First-principles data

LaInZnTe₂Se (Pm, #6) | MACE-MPA-0 (machine-learned potential) | transverse speed of sound in a polycrystal 1.432 km/s | elastic Debye temperature 144.6 K
As2Sb2Te2Se (P21/m) | r²SCAN+rVV10 | volume 27.8 Å³ per atom